First-principles data

| compound | system | theory | remark | result |
|---|---|---|---|---|
| one CH4 molecule on free-standing monolayer h-BN with a triangular 16-atom hole (ten B and six N) whose 12 rim atoms are replaced by O | the relaxed defect's two sides differ, and one is called the upper | r²SCAN+rVV10 | r2SCAN+rVV10 missed its lab check on the few such cases measured | E_ads in the upper-side physisorption well (negative = bound) -0.118 eV |
| one Ne atom on free-standing monolayer 1H-MoS₂ with a double S vacancy spanning both faces at minimum separation | - | HSE06-D3(BJ) on r²SCAN+rVV10 geometries | r2SCAN+rVV10 missed its lab check on the few such cases measured | adsorption energy at the physisorption minimum (negative for binding) -0.064 eV |